r²SCAN predicts that t-hafnium oxide (-0.8% uniaxial strain along [110]) has an energy relative to the unstrained structure of 1.130 meV per atom and a σ_uniaxial (tensile > 0) of -3.866 GPa. EAM (force field) predicts that TiTa2Mo5 [I4/mmm] (-0.8% uniaxial strain along [110]) has an energy relative to the unstrained structure of 0.841 meV per atom and a σ_uniaxial (tensile > 0) of -2.065 GPa.